Calculated properties

optB88-vdW//rev-vdW-DF2 predicts that RuF5* → RuF4* + F* on Ru/Si-terminated CsCl-type RuSi(110) with 4.1 I/nm² preadsorbed (0.97 nm² cell) (remark: the same calculation in rev-vdW-DF2 missed its lab check on clean surfaces' barriers; the layer rearranges into a higher form than its reference, and a lower one may exist; no saddle, as the path falls straight to the products; the top lies below the separated reactants or products) has a top of the proposed energy profile, with the gas-phase reactant as the zero of energy of -3.32 eV.

rev-vdW-DF2 predicts that the band of the skeletal bend at S bonded to C and three O (mixed with the bend of OH bonded to two Hf; the higher in wavenumber of 2 such; 4 modes per cell) at the reacting site after the step OH* + MeSO3H → O3SMe* + H2O on hydroxylated m-HfO2(-111) surface (OH coverage: 2.3 nm⁻² terminal, 2.3 nm⁻² bridging) (1.3 nm² cell) (remark: such values missed their lab check in r2SCAN+rVV10; the product may have lower forms) has a harmonic vibrational frequency (intensity-weighted average) of 511 cm⁻¹.

HSE06 on r2SCAN+rVV10 geometries gives tetragonal (P42/nmc) Hf0.25Zr0.75O2:Y with Y at a cation-site fraction of 6.25% and compensating V_O at an O-site fraction of 1.56% (stress-free, one quasi-random Zr23Hf7Y2O63 cell) (remark: not checked against measurements) a HOMO offset relative to the polar orthorhombic Pca2_1 phase, with levels aligned at the anions of -0.13 eV and a conduction band minimum relative to that of the polar Pca21 phase (aligned at the anions) of 0.68 eV.

r2SCAN ΔSCF on r2SCAN+rVV10 geometries gives an O atom (in C8H20HfO4; bonded to C and Hf, and to Si of the surface) of reacted Hf(OEt)4 (split into C6H15HfO3 (on O) and C2H5O (on Si)) on amorphous SiO2 with 4.1 OH per nm² (coverage 0.34 per nm²) (remark: not checked against measurements; one small patch, and a learned potential made the glass; the surface is metastable, as it has a lower form; other products may be lower) a core-level O 1s binding-energy shift (relative to O bonded to C and Hf in gaseous Hf(OEt)4, a mean over 4 such atoms) of 1.70 eV, an initial-state part of the O 1s shift (relative to O bonded to C and Hf in gaseous Hf(OEt)4, a mean over 4 such atoms) of 1.97 eV and a final-state (screening) part of the O 1s shift (relative to O bonded to C and Hf in gaseous Hf(OEt)4, a mean over 4 such atoms) of -0.27 eV.

RPBE//rev-vdW-DF2 gives RhCp(CO)2 adsorbed on Rh(211) precovered with 7.9 NH per nm² (1.78 nm² cell) (remark: the same calculation in rev-vdW-DF2 missed its lab check on clean surfaces; an adsorbate's ring lies on the surface, and has nearly left its metal) a surface binding energy of the adsorbate, E_b (negative if bound) of -0.06 eV.

LAK on r2SCAN geometries gives an O atom (of a hydroxyl; neighbours In at 2.12 Å (which has 5 O), In at 2.19 Å (6 O); H at 0.988 Å; 0.99 Å from the defect) at interstitial H (charge +1; as a hydroxyl; nearest metals In at 2.5 Å, In at 2.6 Å, In at 2.7 Å, In at 2.8 Å and In at 3.0 Å) in amorphous-phase In2O3 (remark: such values missed their lab check; a learned potential made the glass) a ¹⁷O QCC (C_Q) of -5.56 MHz and an electric field gradient asymmetry parameter of 0.14.

rev-vdW-DF2 predicts that a 3-atom Rh cluster on bare Ge(100), with buckled dimers (p(2×2)) (lowest form found, including any reaction with the surface) (remark: the same calculation in r2SCAN+rVV10 missed its lab check; an atom lies within the surface; the lowest form lies wholly beneath the top layer; it reacts with the surface, and a lower structure may well be missing) has an E_b = [n E_adatom/slab − E_cluster/slab − (n − 1) E_slab]/n of -0.17 eV and a formation energy per metal atom (reference: bulk metal) of -0.25 eV.

HSE06 gives a vacancy of Si in HfSiO4 [I41/amd] (charge +2, spin 2, about Cs symmetry, nucleus: O with 1 Si at 1.63 Å and 2 Hf at 2.13 to 2.32 Å, 2.2 Å from the atom with the most spin) (remark: a lower, rearranged state exists; the state is in doubt; the sign means little, as η is near 1) a ¹⁷O quadrupole coupling constant of 3.91 MHz and an asymmetry parameter η of 0.99.

rev-vdW-DF2//r2SCAN+rVV10 gives MeOH adsorbed on bare anatase TiO2(001) (coverage 0.78 per nm², intact) (remark: the real surface's reconstruction is left out; the surface is metastable, as it has a lower form; at best metastable, as a reacted form is lower in r2SCAN+rVV10) an adsorption energy, negative when adsorption is favourable of -0.95 eV.

PBEsol predicts that Nb substituting for Mo at a ⟨100⟩ edge dislocation in cubic Mo [Im-3m, no. 229] (Burgers vector ⟨100⟩, line along ⟨011⟩, glide plane (011), one defect per 8.9 Å of line) has a d_NN(Nb) in the bulk of 2.73 Å and a Löwdin charge of Nb in the bulk of 0.05 e.

HSE06 predicts that a beryllium–beryllium defect pair (Be_C–Be_C) in cubic C [Fd-3m, no. 227] (charge 0, spin 1, about C3v symmetry, nucleus: C with 4 C at 1.52 to 1.55 Å, 1.52 Å from the atom with the most spin, mean of 6 alike) has a carbon-13 contact hyperfine coupling of -2.48 MHz, an anisotropic ¹³C HFC A_aniso (A∥ = A_iso + 2A_aniso) of 1.68 MHz, a net spin within the atom's Voronoi cell of 0.018 electrons and a spin-up minus spin-down p occupation in the atom's PAW sphere of 0.010 electrons.

RPBE//rev-vdW-DF2 gives the reaction Ir(acac)(CO)2* → Ir(CO)2* + acac* on Ir(211) precovered with 7.7 NH per nm² (1.82 nm² cell, acac: acetylacetonate) a transition-state energy referenced to the vapor-phase reactant of 1.05 eV and an E_TS(covered) − E_TS(clean), both relative to the gas phase of 3.10 eV.